Crystal	Space group	Method	Calculated E_gap [eV]
RhScBr6	C2	LC-ωPBE	8.18